[DLPNO-CCSD(T)/CBS//B3LYP-D4 plus ωB97M-V/SMD solvation] the aqueous cleavage of the Si-O bond of Si(OH)2F-OSiH3 (a cluster model of SiO2) by HF with HCl, 3 further explicit waters, etchant at 1 mol/L, its parts already together, associative path (remark: this method missed its lab check): ΔG‡ at 25 °C (maximum rise in G from the reactants or any prior minimum) = 49.4 kJ mol⁻¹, log10 of the per-bond transition state theory rate in s⁻¹ at 25 °C with 1 M preformed etchant complex = 4.1
[ωB97M-V/C-PCM//B3LYP-D4] neutral Si–N bond hydrolysis in Si(CH3)(OH)2–NHSiH3 (SiCN cluster model) in water, microsolvated by 3 additional waters, in pure water, associative channel, not the lowest located (remark: this method missed its lab check; ωB97M-V's Si-N barriers are far below those from measured etch rates): ΔG‡ at 25 °C (maximum rise in G from the reactants or any prior minimum) = 105.4 kJ mol⁻¹
[ωB97M-V/SMD//B3LYP-D4] breaking of the Si-O bond in a cluster model of SiO2, Si(OH)F2-OSiH3, on reaction with HF in the aqueous phase, associative pathway, 3 additional explicit waters, etchant concentration 1 mol/L (remark: this method missed its lab check): ΔG‡ at 25 °C (maximum rise in G from the reactants or any prior minimum) = 35.2 kJ mol⁻¹, log10(k_Eyring/s⁻¹) per bond at 25 °C with 1 mol/L etchant = 6.6, per-bond log_10(k_TST/L mol⁻¹ s⁻¹) at 25 °C in the dilute limit = 6.6
[PBE0-D3(BJ)/SMD//B3LYP-D4] the aqueous cleavage of the Si-O bond of SiH-O at a corner of the cage Si4O6, whose other corners bear H (a cluster model of hydrogen silsesquioxane) by OH⁻, 3 further explicit waters, etchant at 1 mol/L, associative path (remark: this method missed its lab check; rough, as its top isn't a saddle): ΔG‡ at 25 °C (maximum rise in G from the reactants or any prior minimum) = 44.9 kJ mol⁻¹, log10(k_Eyring/s⁻¹) per bond at 25 °C with 1 mol/L etchant = 4.9